free-standing rs-AlN(100) (bulk space group Fm-3m, thickness of 8 cation layers), bare / HSE06 on r2SCAN+rVV10 geometries (remark: not checked against measurements) / surface energy σ (mean of both faces) 1.49 J/m² / energy difference ΔE relative to the bulk P63mc wurtzite polymorph 501.8 meV per cation / energy of the crystal that it was cut from relative to the bulk wurtzite (P63mc) phase 313.3 meV per cation / vacuum-level difference ΔE_vac between the two sides (absolute value) 0.00 eV
gas-phase reaction SiBr3N(CH3)2 → SiBr2N(CH3)2 + Br / r2SCAN-D4//PBE0-D3(BJ) (remark: not checked against measurements) / reaction enthalpy at 298 K 361.3 kJ/mol
SiF(CH3)2(ads) → Si(CH3)2(ads) + F(ads) on the Mo(110) surface / r2SCAN+rVV10//rev-vdW-DF2 (remark: the same calculation in rev-vdW-DF2 missed its lab check) / E_a from the adsorbed reactant 0.55 eV
a single Rh adatom at an A step (with a square microfacet), with Cu in every second site of its edge, of Rh(111) / RPBE (remark: the same calculation in r2SCAN+rVV10 missed its lab check on barriers; the added element's arrangement is assumed) / hopping activation energy on the upper side of the step, on the terrace 0.168 eV / E_a for hopping along the step foot 0.757 eV / descent saddle-point energy for the hop mechanism, relative to the upper-edge adsorption site 0.851 eV / excess energy of the hop-down transition state over the terrace-hop transition state 0.716 eV / step-descent barrier by exchange, from the upper step edge 0.376 eV / Ehrlich–Schwöbel barrier via atomic exchange (saddle-point energy at the step minus that on the terrace) 0.241 eV
Ta 6-mer on clean Si(100) reconstructed p(2×2) with buckled dimers, lowest form found, unreacted with the surface / r2SCAN+rVV10 (remark: this method missed its lab check; may include a change of the surface itself; an atom lies within the surface; a larger cell may hold a lower, longer shape; rests on an intact structure that is metastable against reacting with the surface; the flat form isn't level) / E_b = [n E_adatom/slab − E_cluster/slab − (n − 1) E_slab]/n 0.42 eV / E_detach (one atom to an isolated adatom) 1.03 eV
corundum (Al2O3), N atom occupying an O lattice site paired with a N atom occupying an O lattice site, in its lowest form at each charge / r2SCAN meta-GGA (remark: the supercell may bias an open shell's anisotropy; not checked against measurements) / min eig(P_ij), elastic dipole tensor, q = +1, E_F − E_VBM = 0 (positive for expansion) 1.0 eV / P_2 (principal elastic dipole components ordered P_1 ≤ P_2 ≤ P_3, positive = expansive), q = +1, E_F = E_VBM 8.7 eV / largest principal value of the elastic dipole tensor in charge state +1 with the Fermi level at the VBM (positive for lattice expansion) 17.2 eV
reaction TaCp(CO)4(g) + 9/2 [Al(CH3)2Cl]2(g) + 5 H2(g) → Al3Ta(s) + 6 Al(CH3)3(g) + CpH(g) + 4 CO(g) + 9 HCl(g) / r2SCAN+rVV10//rev-vdW-DF2 (remark: this method missed its lab check, putting depositions too far uphill) / ΔE_elec of reaction 20.28 eV / Δ_rG at 200 °C, p_i = 1 bar for every gas 12.58 eV / Δ_rG at 300 °C, p_i = 1 bar for every gas 11.07 eV / Δ_rG at 400 °C, p_i = 1 bar for every gas 9.60 eV
GaAs, arsenic–gallium divacancy, in its lowest form at each charge / HSE06 hybrid DFT / (0/2-) transition level above the valence band 0.78 eV / rate of change with pressure of E_T − E_V for the (0/-2) level -80 meV/GPa / pressure coefficient of E_C − ε(0/-2) 197 meV/GPa
surface of amorphous InGaZnO4, initially clean, with HF adsorbed at an areal density of 1.7 nm⁻², removal of one surface atom as H2O(g), 1.16 nm² cell / RPBE//r2SCAN+rVV10 (remark: not checked against measurements; a rebuilt layer, which a real surface needn't reach; an upper bound; one patch of a glass that a learned potential made) / energy cost of removal at the easiest site found, with any ligands abstracted from the surface 2.07 eV
SiH3 → SiH2 + H (gas phase) / CCSD(T)//ωB97X-D3(BJ) (remark: not checked against measurements) / bond dissociation energy at 0 K 2.93 eV
baddeleyite-type HfO2, Mn atom occupying a Hf lattice site, net spin 3 μB at charge 0 and 4 μB at charge -1 / HISS (remark: such values missed their lab check) / vertical PL energy, conduction band electron captured by the defect at q = 0 2.98 eV / E_abs for electron photoemission to the conduction band from q = -1 (vertical) 5.78 eV
MgO:Be (rock salt, 4 Be_Mg in 16 f.u.), one quasi-random cell, (001) film clamped to the lattice of TiN, space group P1, pseudocubic axes a ≤ b, single domain at 0 K and fixed strain / DFT-LDA (remark: not checked against measurements; r2SCAN+rVV10 misses the rise in permittivity seen in real (Be,Mg)O films) / ΔD/(ε_0 ΔE) normal to the film between E = ±1 MV/cm 9.25 / induced polarization along the film normal at E = 1 MV/cm (stiffer bias polarity) 0.73 μC cm⁻² / ESD (1 MV/cm, field normal to film, stiffer sense) 0.36 J/cm³
surface-bound PF3 on silicon-terminated Mo3Si(110) / optB88-vdW//rev-vdW-DF2 (remark: the same calculation in rev-vdW-DF2 missed its lab check) / energy of adsorption (negative = exothermic) -1.43 eV / reaction energy to form it from the gases HF, PH3 and H2 -2.97 eV
HfSiO4 [I41/amd], vacancy of Hf next to a vacancy of O, charge -2, atom: O with 1 Si at 1.58 Å and 1 Hf at 2.06 Å, 2.2 Å from the defect / PBEsol ΔSCF on r2SCAN geometries (remark: such values missed their lab check) / O 1s core-electron binding energy shift (ΔCEBE) relative to the pristine lattice -1.90 eV
ordered PbZr0.5Ti0.5O3 [R3m, #160], Ru atom occupying a Ti lattice site / DD-RSH-CAM (remark: less sure for a partly filled d or f shell) / (+/0) donor level above the valence band 1.62 eV / (+/0) donor level below the conduction band 2.76 eV / (0/-) acceptor level above the valence band 2.22 eV / (0/-) acceptor level below the conduction band 2.16 eV / (-/2-) double acceptor level above the valence band 2.90 eV / (-/2-) double acceptor level below the conduction band 1.48 eV
wurtzite GaN doped with 33.3% Gd on the cation sites, stress-free, one quasi-random Ga32Gd16N48 cell / r2SCAN meta-GGA (remark: not checked against measurements) / static k value perpendicular to the c-axis at fixed strain 12.04 / clamped static relative permittivity along the c axis 15.15
acetone adsorbed on α-quartz SiO2(0001) with 9.7 geminal silanols per nm², coverage 0.70 per nm², intact / r2SCAN+rVV10 / surface deformation energy 0.27 eV / adsorbate strain energy (distortion/interaction analysis) 0.02 eV / interaction energy of the deformed adsorbate and surface -0.88 eV / nonlocal dispersion component of E_ads -0.20 eV
amorphous In-Ga-Zn oxide (In:Ga:Zn = 1:4:1), Ga atom (bonded to 4 O; 3.43 Å from the defect) at an O vacancy holding one H (charge -1; as H on metal; the missing O was bonded to 1 In and 2 Ga; nearest metals Ga at 1.7 Å, In at 1.8 Å, Ga at 2.3 Å, Ga at 3.2 Å and Ga at 3.3 Å) / r2SCAN meta-GGA (remark: not checked against measurements; a learned potential made the glass; metals trap two of the electrons, and in HSE06 such forms are almost never as stable as charge +1; without the cell's charged background, about 0.2 eV higher per unit of positive charge; with the core hole its sign may differ) / Ga 1s binding energy shift in the initial-state approximation, relative to the Ga mean in the pristine film 0.28 eV / initial-state chemical shift of the Ga 1s XPS binding energy from the same atom's defect-free value 0.03 eV
W(110) (clean surface), reaction SiMe2(NMe2)2 → SiMe2(NMe2)* + NMe2* (SiMe2(NMe2)2 = bis(dimethylamino)dimethylsilane), 1.13 nm² cell, gas at 10 Pa / transition-state theory on r2SCAN+rVV10 (remark: this method missed its lab check on sticking probabilities; crowded by its periodic images) / activation energy of the reaction from the adsorbed state, from the local Arrhenius slope at 250 °C 0.08 eV / log10 of the frequency factor for reaction of the adsorbed molecule in s⁻¹ at 250 °C 12.2 / log10 of the rate constant from the adsorbed state in s⁻¹ at 250 °C 11.5 / log10 k_r (reverse reaction, k_r in s⁻¹) at 250 °C -2.7 / log10 of the reaction probability at 250 °C 0.0
gas-phase dissociative ionization e⁻ + B(NMe2) → B + NMe2⁺ + 2 e⁻ / CCSD(T)//ωB97X-D3(BJ) (remark: not checked against measurements; a ground state's spin is unsure; the ion is taken intact, though it has a lower isomer) / thermochemical reaction threshold ΔE(0 K) 14.08 eV
thermal ALD of Ru on Ru(0001) from RuF5, then HI, then H2, doses: 10 Pa for 2 s then 100 Pa for 10 s then 100 Pa for 10 s, with 5 s purges / a mean-field microkinetic model on optB88-vdW//rev-vdW-DF2 (worse than guessing on published processes) (remark: this model missed its lab check; self-limited growth; the outcome rests on a by-product's vapour pressure, which is very unsure) / net growth per cycle (GPC) of Ru at 200 °C 1.5 atoms/nm²
Si–O bond cleavage in SiH2(OSiH3)–OSiH3 (hydrogen silsesquioxane cluster model) by F⁻ in aqueous solution, 3 further explicit waters, etchant at 1 mol/L, associative path / PBE0-D3(BJ)/SMD//B3LYP-D4 (remark: this method missed its lab check; no saddle was found, so a constrained structure stands in for it) / ΔG_TS1 relative to the sum of the isolated reactants (Si–F bond making, T = 25 °C) 122.6 kJ/mol / ΔG(isolated reactants → transition state 2) for cleavage of the Si–O bond at 25 °C 68.0 kJ/mol
a-GaZnO (Ga:Zn = 5:1), Ga atom (bonded to 4 O; 3.43 Å from the defect) at an O vacancy holding two H (charge 0; as two H on metals; the missing O was bonded to 3 Ga; nearest metals Ga at 1.6 Å, Ga at 2.0 Å, Ga at 2.1 Å, Ga at 3.5 Å and Ga at 3.5 Å) / r2SCAN meta-GGA (remark: not checked against measurements; a learned potential made the glass; with the core hole its sign may differ) / Ga 1s binding energy shift in the initial-state approximation, relative to the Ga mean in the pristine film -0.35 eV / initial-state chemical shift of the Ga 1s XPS binding energy from the same atom's defect-free value 0.08 eV
inward hopping of N at the Ir (111) facet, the most weakly bound atom of an adsorbed layer of 10.3 N atoms/nm² (6 per cell), with the others left on the surface, from its most stable site up to 2.15 Å deep to that 2.15 to 4.3 Å deep / r2SCAN+rVV10 on rescaled rev-vdW-DF2 geometries (remark: not checked against measurements) / E_a (overall, without ZPE) 2.25 eV